Simulation summary

Formula  Space group  Case  Theory  Remark  Result
free-standing (011) slab of polar orthorhombic (Pca21) HfO2 with 8 cation layers  -  c as the polar axis, negative surface decorated with H⁺ and positive surface with OH⁻, 1 of each per 1×2 cell of area 74 Å²  r²SCAN on r²SCAN+rVV10 geometries  not checked against measurements; sensitive to the arrangement of H  vacuum level offset ΔE_vac (positive polar face minus negative polar face) -0.51 eV
bare Mo(110) surface  -  reaction AlMe2(OiPr) → AlMe(OiPr)* + Me* (AlMe2(OiPr) = isopropoxodimethylaluminium), 1.12 nm² slab cell, gas phase at 10 Pa  transition-state theory on r²SCAN+rVV10  this method missed its lab check on sticking probabilities; a higher saddle may lie on the way  lg(r_net / s⁻¹) per site, competing pathways excluded, T = 150 °C 4.4; lg(r_net / s⁻¹) per site, competing pathways excluded, T = 250 °C 4.3; lg(r_net / s⁻¹) per site, competing pathways excluded, T = 350 °C 4.1; lg(r_net / s⁻¹) per site, competing pathways excluded, T = 450 °C 3.8
amorphous phase of Si2N2O  -  one He atom, at the migration bottleneck of one glass model, inside a ring with 5 Si, 3 N and 2 O members, centred 1.58 Å from the nearest atom before gas insertion, tightest contact 1.99 Å from guest He to host O  r²SCAN+rVV10  not checked against measurements; a learned potential made the glass  bottleneck energy of the easiest permeation path through the glass, relative to the permeant in vacuum 1.55 eV; diffusion activation energy ED (maximum along the most favourable pathway through the glass, measured from the most stable site) 1.55 eV; ZPE correction to the permeation barrier 0.09 eV
amorphous InGaZnO_x (In/Ga/Zn molar ratio 2/1/1)  -  Ga atom (bonded to 4 O; 3.73 Å from the defect) at interstitial H (charge +1; as a hydroxyl; nearest metals Zn at 2.6 Å, In at 2.6 Å, In at 2.6 Å, Zn at 3.0 Å and Ga at 3.0 Å)  r2SCAN  such values missed their lab check; a learned potential made the glass  nuclear quadrupole coupling constant C_Q of ⁷¹Ga -17.6 MHz; quadrupolar asymmetry parameter ηQ 0.58
substitutional Sn at the Si site 4.2 Å below the Si-terminated (011) surface of MnP-type RhSi  -  shortest axis b, longest axis c  r²SCAN+rVV10 on rescaled rev-vdW-DF2 geometries  the same calculation in rev-vdW-DF2 missed its lab check on pure metals  substitutional energy of Sn at the Si site (reference states: crystalline α-Sn and Si) 1.66 eV
carbon-depositing step CCHCHC(C)C* → CCHCHCC* + C* on the (0001) face of ruthenium  -  -  rev-vdW-DF2  -  C–C distance at the transition state (breaking bond) 2.32 Å; transition-state imaginary-mode wavenumber with immobile slab atoms, sign dropped 182 cm⁻¹; net adsorbate charge at the transition state from Bader analysis -1.54 e; change in forward activation energy on including zero-point energy -0.07 eV
beta-Si3N4  P63/m  vacancy of N, charge 0, spin 1/2, on the N site with 3 Si at a mean 1.73 Å, about Cs symmetry, nucleus: N with 3 Si at 1.73 Å, 4.37 Å from the atom with the most spin, mean of 2 alike  DD-PBE0 on HSE06 geometries  -  a_iso(¹⁴N) 2.13 MHz; ¹⁴N anisotropic hyperfine constant b (A∥ = a + 2b) 0.26 MHz; quadrupolar coupling constant CQ for nitrogen-14 -2.35 MHz; net spin within the atom's Voronoi cell 0.005 electrons
dissociation of adsorbed CH3NH into adsorbed CH3N and H on the Al/Co-terminated CoAl(110) surface  -  -  harmonic transition-state theory on rev-vdW-DF2  this method missed its lab check on barriers  log10 of the forward rate constant in s⁻¹ at 200 °C 10.1; log10 of the forward rate constant in s⁻¹ at 300 °C 10.6; log10 of the forward rate constant in s⁻¹ at 400 °C 11.1; log₁₀(k_−1/s⁻¹), reverse step, per site with θ = 1 for each reacting adsorbate, T = 300 °C 2.3
non-crystalline In-Ga oxide of metal composition In:Ga = 1:2  -  O atom (bonded to 3 Ga at 1.86 to 1.94 Å), defect-free, melt-quenched sample 2  r²SCAN with semicore states  such values missed their lab check; a learned potential made the glass  nuclear quadrupole coupling constant C_Q of ¹⁷O 5.28 MHz
Si–O bond cleavage by HF in the low-k organosilicate cluster model Si(CH3)2(OH)-OSiH3 in aqueous solution  -  microsolvated by 3 extra waters, 1 mol/L etchant, associative route  LC-ωPBE-D3(BJ)/SMD//B3LYP-D4  this method missed its lab check; the change with temperature is unreliable  log10 of the reaction rate per bond in 1/s from the Eyring equation at 80 °C with 1 M etchant -1.2
NiCl2(10-14) facet  -  ligand transfer Cl* + Al(CH3)3 → CH3* + AlCl(CH3)2, which hands CH3 to a top Ni atom (originally bonded to 5 Cl), 1.44 nm² surface cell  RPBE//r²SCAN+rVV10  not checked against measurements  initial-state adsorption energy E_ads (negative values indicate binding) 0.06 eV; reaction energy with the surface in its lowest-energy configuration found, separated reactants to separated products 0.52 eV
aqueous oxidation of the Si-Si bond of Si(OSiH3)(SiH3)(OH)-SiH3 (a cluster model of silicon with oxygen) by H2O2  -  microsolvated by 3 additional H2O, c(etchant) = 1 mol/L, oxidation in multiple steps  ωB97M-V/SMD//B3LYP-D4  this method missed its lab check  gas-phase electronic energy component of the Gibbs free energy of activation at 25 °C 6.1 kJ/mol; solvation part of ΔG_act (continuum model, T = 25 °C) 28.9 kJ/mol; zero-point correction to the Gibbs free energy barrier at 25 °C 3.5 kJ/mol; thermal contribution to the activation enthalpy (excluding zero-point energy) at 25 °C -2.4 kJ/mol; entropic component of the activation free energy (−TΔS, 25 °C) 60.0 kJ/mol
non-crystalline In-Ga oxide of metal composition In:Ga = 1:5  -  Ga atom (bonded to 5 O; 2.85 Å from the defect) at an O vacancy holding two H (charge 0; as two H on metals; the missing O was bonded to 3 Ga; nearest metals Ga at 2.0 Å, Ga at 2.0 Å, Ga at 2.5 Å, Ga at 3.2 Å and Ga at 3.6 Å)  r2SCAN  not checked against measurements; a learned potential made the glass; with the core hole its sign may differ  Ga 1s BE shift (initial state only) vs. mean Ga BE of the defect-free film 0.19 eV; Ga 1s binding energy shift in the initial-state approximation, relative to the same atom without the defect 0.01 eV
gaseous B(GeH3)Cl2  -  name: dichloro(germyl)borane  ωB97M-V without VV10//ωB97X-D3(BJ)  not checked against measurements  average static electronic dipole polarizability 11.3 Å^3
amorphous InGaZnO4 (cooled at 3 K/ps)  -  In atom (bonded to 5 O; 3.40 Å from the defect) at interstitial H (charge -1; as H on metal; nearest metals Zn at 1.6 Å, Ga at 2.0 Å, Zn at 2.2 Å, Zn at 2.8 Å and Ga at 2.9 Å)  r2SCAN  not checked against measurements; a learned potential made the glass; usually not the lowest form at this charge; without the cell's charged background, about 0.2 eV higher per unit of positive charge; with the core hole its sign may differ  In 1s BE shift (initial state only) vs. mean In BE of the defect-free film 0.35 eV; In 1s binding energy shift in the initial-state approximation, relative to the same atom without the defect 0.12 eV
upward diffusion of subsurface boron at the Co/Si-terminated (100) facet of CoSi  -  1.3 B/nm², subsurface (≤ 2.15 Å deep) → surface, most stable site of each  BEEF-vdW + harmonic transition-state theory on rescaled rev-vdW-DF2 geometries and vibrations  not checked against measurements; a host atom moved far off its site; metastable, as a structure with a displaced host atom lies lower  decimal logarithm of the rate constant k in reciprocal seconds at 200 °C 9.4; decimal logarithm of the rate constant k in reciprocal seconds at 300 °C 10.0; decimal logarithm of the rate constant k in reciprocal seconds at 400 °C 10.4
F-terminated Si(111)  -  reaction H2(g) + F* → H* + HF(g) (exchange with a surface group; the two bonds swap partners) at a surface Si atom, 1.15 nm² surface cell  transition-state theory on RPBE//r²SCAN+rVV10  not checked against measurements  log10 of the reaction rate per free site in s⁻¹ from the gas at 1 Torr and 400 °C -13.0; log10 of the reaction rate per free site in s⁻¹ from the gas at 1 Torr and 600 °C -9.0; log10 of the reaction rate per free site in s⁻¹ from the gas at 1 Torr and 800 °C -6.5; log10 of the reaction rate per free site in s⁻¹ from the gas at 1 Torr and 1000 °C -4.7
ligand redistribution RhCl3(g) + BH3(g) → RhHCl2(g) + BH2Cl(g)  -  -  transition-state theory with Eckart tunneling on PW6B95-D3(BJ)//ωB97X-D3(BJ)  not checked against measurements; in ωB97M-V at 300 °C it's limited by collisions, so only an upper bound; a ground state's spin is unsure; part of the path wasn't followed, so the barrier may be higher; needs a change of spin, so may be far slower; overstated, as the saddle lies below the reactants  singlet-channel log₁₀[k∞(100 °C)/(cm³ molecule⁻¹ s⁻¹)] -9.2; singlet-channel log₁₀[k∞(200 °C)/(cm³ molecule⁻¹ s⁻¹)] -9.2; singlet-channel log₁₀[k∞(300 °C)/(cm³ molecule⁻¹ s⁻¹)] -9.1; singlet-channel log₁₀[k∞(400 °C)/(cm³ molecule⁻¹ s⁻¹)] -9.1
the gas-phase abstraction ReF6 + H → ReF5 + HF  -  -  ωB97M-V//ωB97X-D3(BJ)  this method missed its lab check on transition metals' reaction enthalpies; strong spin-orbit coupling is left out  ΔrH(298 K) -199.5 kJ/mol; Gibbs free energy of reaction at 100 °C and 1 bar -217.8 kJ/mol; Gibbs free energy of reaction at 200 °C and 1 bar -222.6 kJ/mol; Gibbs free energy of reaction at 300 °C and 1 bar -227.1 kJ/mol; Gibbs free energy of reaction at 400 °C and 1 bar -231.4 kJ/mol
gaseous BHEt  -  name: ethylhydridoboron  ωB97M-V//ωB97X-D3(BJ)  -  B 2p contribution to the orbital from which the electron is removed in vertical ionisation 65 %; B 2s contribution to the orbital from which the electron is removed in vertical ionisation 14 %; H 1s contribution to the orbital from which the electron is removed in vertical ionisation 9 %; fraction of the vertically ionized orbital outside the occupied free-atom shells 7 %; RMS radius of the orbital vacated by vertical ionization 1.5 Å
free pair of neutral hydrogen and oxygen atoms  -  collision treated classically, repulsive wall only, lowest state found, as a function of relative translational energy  scalar-relativistic ωB97M-V  not checked against measurements  momentum transfer cross-section σmt at a collision energy of 100 eV 0.373 Å²; momentum transfer cross-section σmt at a collision energy of 300 eV 0.151 Å²; momentum transfer cross-section σmt at a collision energy of 1000 eV 0.0381 Å²
O vacancy with added 2 F near the interface of Si4O5N2 on Si(001)  -  at a depth of 0.3 Å in amorphous Si4O5N2 from interface 1  r2SCAN  one site in one model; not checked against measurements  total detachment energy of 2 F to free atoms at unchanged charge state 0 10.20 eV; binding energy (positive if bound) relative to 2 free F atoms (Fermi level at the VBM of Si) 10.20 eV; binding energy (positive if bound) relative to 2 free F atoms (Fermi level at mid-gap of Si) 10.20 eV; binding energy (positive if bound) relative to 2 free F atoms (Fermi level at the CBM of Si) 10.20 eV
tungsten mononitride  Pm-3m  Si_W, Δμi ≤ 0 and vacancy E_f ≥ 0 as the only bounds on the rich limits, no limits from other compounds  RPBE on r²SCAN geometries  not checked against measurements  dissolution energy of Si from bulk Si (W-rich) 2.40 eV; dissolution energy of Si from bulk Si (N-rich) 1.93 eV
polar orthorhombic (Pca21) HfO2 with Mg on 3.12% of the cation sites and compensating vacancies on 1.56% of the O sites  -  (001) film, -3% biaxial strain, Hf31MgO63 SQS cell, homogeneous polarization switching via Pbcm with O crossing the cation planes  r²SCAN+rVV10  not checked against measurements  ferroelectric switching barrier 113.7 meV per formula unit; energy of the switched state relative to the initial state, with the dopant sites unchanged -0.1 meV per formula unit; switched charge density along c divided by two (Ps) 65.3 μC/cm²